DFT results

r²SCAN+rVV10 predicts that C13H15N3O2S [P-1, No. 2] has a C11 of 31.0 GPa, a C12 of 11.1 GPa, a C13 of 8.0 GPa, a C22 of 22.0 GPa, a C23 of 12.9 GPa and a C33 of 21.8 GPa. r²SCAN+rVV10 gives stannic iodate (Sn(IO3)4) [P-1, No. 2] a mean Sn Bader volume of 9.9 Å3, a mean I Bader volume of 15.8 Å3 and a mean O Bader volume of 15.7 Å3. r²SCAN+U shifted to the HSE06 gap gives UK2Br4F2 [C2/m, No. 12] an optical absorption edge at 1 μm⁻¹ (direct transitions only) of 4.71 eV, a calculated E_onset − Eg of 1.34 eV, an optical absorption edge at 10 μm⁻¹ (direct transitions only) of 5.26 eV, an α at 589 nm (direct transitions only) of 0.00 per μm and a η_max of an ideal 0.5 μm thick solar cell (direct transitions only) of 0.1 %. r²SCAN+SOC gives La2Be2GeO7 [P-421m] a r2SCAN band gap with spin-orbit coupling of 4.90 eV. r2SCAN meta-GGA predicts that Al7Au4Y3 [C2/m, No. 12] has a mean Bader charge on yttrium atoms of 1.68 e, a mean Bader charge on gold atoms of -3.09 e and a mean Bader charge on aluminum atoms of 1.05 e. r²SCAN+U predicts that Co3(SeO3)3·H2O [P-1, No. 2] has an electron occupation of the 2p subshell per oxygen atom of 5.0 and a centre of gravity of the occupied O 2p states with respect to the top of the valence band of -3.59 eV. r²SCAN+U gives Ni2CuGe4O12 [P-1, No. 2] an electron density-of-states effective mass of 10 mₑ, an electron effective density of states (Nc) at 300 K of 8.3e+20 cm^-3, an energy distance to the next-lowest conduction band with the same spin orientation of 0.05 eV, a hole effective mass mp* of 17 mₑ, a hole DOS mass mdh of 18 mₑ and a valence band effective density of states Nv at 300 K of 1.9e+21 cm^-3. r²SCAN+rVV10 shifted to the HSE06 gap predicts that ZnC6H2O4N2·2H2O [P-1, No. 2] has a static index of refraction (electronic only) of 1.75, a high-frequency dielectric constant ε∞ of 3.06, a refractive index at a wavelength of 589 nm of 1.79, a Δn (long-wavelength limit) of 0.409, a birefringence Δn at 589 nm of 0.453 and a νd of 27.